DFT results

According to PET-MAD (a learned potential), the O→Si⁴⁺→O hop of H around site 31 in a-SiO₂ model E (net charge -1, Si-O-Si bond angles of 120° and 120°) has a formation energy referenced to the atom in crystalline Si and the host in the same charge state of -0.776 eV and a hopping barrier of 0.975 eV. According to r2SCAN (CP2K, on a learned potential's structure), the B hop via Si2+–O–Si4+ (Si(001)/SiO₂ interface, model A, crossing 27, θ(Si–O–Si) = 161°, q = +1) has a formation energy referenced to the atom in crystalline Si and the host in the same charge state of 1.85 eV and a hopping barrier of 1.66 eV.